| Formula | Space group | System | Method | Remark | Result |
|---|---|---|---|---|---|
| CuGe$_{2}$P$_{3}$ | Imm2 | neutral vacancy on the Cu sublattice (V$_{Cu}$), 30-atom simulation cell | BEEF-vdW | - | near-Fermi-level density of states (DOS, window half-width ≈ 0.4 eV) 0.132 states/eV per atom |
| B2 cobalt aluminide | Pm-3m | Zr replacing Al (Zr$_{Al}$), 1 of 16 replaced | DFT-r2SCAN | - | near-Fermi-level density of states (DOS, window half-width ≈ 0.4 eV) 0.514 states/eV per atom |
| SrCa$_{2}$Pt$_{9}$ | C2/m | - | DFT-HSE06 | - | near-Fermi-level density of states (DOS, window half-width ≈ 0.4 eV) 0.426 states/eV per atom |
| BaZnIn$_{4}$ | Cmcm | - | DFT-PBEsol | doubtful | near-Fermi-level density of states (DOS, window half-width ≈ 0.4 eV) 0.366 states/eV per atom |
| ZrFe$_{10}$Si$_{2}$ | C2/m | neutral N interstitial defect (N$_{i}$), 26-atom simulation cell | DFT-HSE06 | - | near-Fermi-level density of states (DOS, window half-width ≈ 0.4 eV) 0.360 states/eV per atom; spin polarization ratio near the Fermi energy -21.98 %; total magnetization of the cell 52.89 μ_B; largest atomic spin magnetic moment 3.101 μ_B |
| Ru$_{6}$CoAg | P4/mmm | Zn replacing Ag (Zn$_{Ag}$), 1 of 4 replaced | DFT (LDA) | - | near-Fermi-level density of states (DOS, window half-width ≈ 0.4 eV) 1.327 states/eV per atom |
| hexagonal Pd$_{2}$Ge | P-62m | Ag replacing Pd (Ag$_{Pd}$) (11-fold site), doped with 16.7% silver | DFT-PBEsol | - | near-Fermi-level density of states (DOS, window half-width ≈ 0.4 eV) 0.189 states/eV per atom |
| Nb$_{3}$S$_{4}$ | P6$_{3}$/m | - | DFT-PBEsol | - | near-Fermi-level density of states (DOS, window half-width ≈ 0.4 eV) 0.403 states/eV per atom |
| Ti3NbGe8 | C222 | neutral Ge-on-Ti antisite (site 1 of 2), 24-atom cell | DFT-HSE06 | - | near-Fermi-level density of states (DOS, window half-width ≈ 0.4 eV) 0.295 states/eV per atom |
| Zr3SSe3Te2 | P3m1 | Sb substituting for Te (site 1 of 2), 1 in 8 | HSE12s | - | near-Fermi-level density of states (DOS, window half-width ≈ 0.4 eV) 0.151 states/eV per atom |
| MgLaZn$_{2}$In | I-4m2 | - | DFT-HSE06 | - | near-Fermi-level density of states (DOS, window half-width ≈ 0.4 eV) 0.443 states/eV per atom |
| AlB2-type niobium diboride | P6/mmm | Br replacing B (Br$_{B}$), doped with 12.5% bromine | SCAN | - | near-Fermi-level density of states (DOS, window half-width ≈ 0.4 eV) 0.387 states/eV per atom |
| Si$_{5}$C$_{3}$ | P3m1 | - | HSEsol | - | near-Fermi-level density of states (DOS, window half-width ≈ 0.4 eV) 0.167 states/eV per atom |
| Sc$_{8}$ZnCuSe$_{2}$S$_{4}$ | C2/m | - | DFT-PBEsol | - | near-Fermi-level density of states (DOS, window half-width ≈ 0.4 eV) 0.547 states/eV per atom; mixing enthalpy with respect to P2/m Sc$_{4}$CuSeS$_{2}$ and P2/m Sc$_{4}$ZnSeS$_{2}$ 1.484 meV atom⁻¹ |
| Mo$_{2}$V$_{2}$S$_{3}$Se$_{5}$ | Pm | Nb replacing Mo (Nb$_{Mo}$) (next to 4 S and 2 Se), 1 of 4 replaced | r2SCAN+rVV10 | doubtful: the cells may be in different spin or electronic states, so their differences needn't come from the stated change | near-Fermi-level density of states (DOS, window half-width ≈ 0.4 eV) 0.397 states/eV per atom; total magnetization of the cell 3.958 μ_B |
| Nb$_{2}$CN | P3m1 | neutral H interstitial defect (H$_{i}$), 32-atom simulation cell | DFT-r2SCAN | - | near-Fermi-level density of states (DOS, window half-width ≈ 0.4 eV) 0.350 states/eV per atom |
| MgMoIr$_{2}$ | P4/mmm | Pd replacing Ir (Pd$_{Ir}$), 1 of 16 replaced | DFT-r2SCAN | - | near-Fermi-level density of states (DOS, window half-width ≈ 0.4 eV) 0.516 states/eV per atom |
| Ba$_{3}$Ag$_{3}$Al$_{2}$CdGe$_{6}$ | F222 | - | DFT-r2SCAN | - | near-Fermi-level density of states (DOS, window half-width ≈ 0.4 eV) 0.238 states/eV per atom; mixing enthalpy with respect to I-4m2 BaAgAlGe$_{2}$ and I-4m2 BaAgCdGe$_{2}$ -11.63 meV atom⁻¹ |
| orthorhombic platinum silicide | Pnma | Cu replacing Pt (Cu$_{Pt}$), doped with 12.5% copper | BEEF-vdW | - | near-Fermi-level density of states (DOS, window half-width ≈ 0.4 eV) 0.276 states/eV per atom |
| Pd$_{3}$Se$_{8}$ | R-3 | - | DFT-HSE06 | - | near-Fermi-level density of states (DOS, window half-width ≈ 0.4 eV) 0.443 states/eV per atom |
| Hf$_{2}$Zn$_{3}$In | Fmmm | - | N12 | - | near-Fermi-level density of states (DOS, window half-width ≈ 0.4 eV) 0.505 states/eV per atom |
| TiSi2 | P3212 | Ni substituting for Ti, 1 in 9 | r2SCAN+rVV10 | - | near-Fermi-level density of states (DOS, window half-width ≈ 0.4 eV) 0.376 states/eV per atom |
| VIr$_{3}$ | Pm-3m | Co replacing Ir (Co$_{Ir}$), 1 of 24 replaced | DFT-PBEsol | - | near-Fermi-level density of states (DOS, window half-width ≈ 0.4 eV) 0.664 states/eV per atom |
| PtPd$_{3}$ | I4/mmm | neutral H interstitial defect (H$_{i}$), 32-atom simulation cell | r2SCAN+SOC | - | near-Fermi-level density of states (DOS, window half-width ≈ 0.4 eV) 1.461 states/eV per atom |
| Ag$_{2}$SnSbTe$_{4}$ | P2/m | neutral Te-on-Sb antisite defect (Te$_{Sb}$), 32-atom simulation cell | DFT-PBEsol | - | near-Fermi-level density of states (DOS, window half-width ≈ 0.4 eV) 0.339 states/eV per atom |
| Nb$_{5}$MoSn$_{2}$ | P-4m2 | neutral C interstitial defect (C$_{i}$), 32-atom simulation cell | DFT-PBEsol | - | near-Fermi-level density of states (DOS, window half-width ≈ 0.4 eV) 0.822 states/eV per atom |
| PdAuIn$_{2}$ | P4/mmm | Mn replacing Pd (Mn$_{Pd}$), 1 of 8 replaced | DFT-HSE06 | - | near-Fermi-level density of states (DOS, window half-width ≈ 0.4 eV) 0.247 states/eV per atom; spin polarization ratio near the Fermi energy -7.66 %; total magnetization of the cell 3.844 μ_B; largest atomic spin magnetic moment 4.354 μ_B |
| Y$_{5}$NiSe$_{4}$ | I4/m | - | OFR2 | - | near-Fermi-level density of states (DOS, window half-width ≈ 0.4 eV) 0.640 states/eV per atom |
| Ta$_{2}$CoAl$_{3}$ | P6$_{3}$/mmc | - | DFT-HSE06 | - | near-Fermi-level density of states (DOS, window half-width ≈ 0.4 eV) 0.493 states/eV per atom |
| LaCuO3 | R-3c | Hf substituting for La, 1 in 8 | optB88-vdW | - | near-Fermi-level density of states (DOS, window half-width ≈ 0.4 eV) 0.282 states/eV per atom |
| La$_{2}$Ni$_{2}$GeAs | P-6m2 | neutral Ge-on-As antisite defect (Ge$_{As}$), 24-atom simulation cell | DFT (LDA) | - | near-Fermi-level density of states (DOS, window half-width ≈ 0.4 eV) 0.804 states/eV per atom |
| Cu$_{2}$Si | P4/nmm | - | DFT-r2SCAN | - | near-Fermi-level density of states (DOS, window half-width ≈ 0.4 eV) 0.306 states/eV per atom |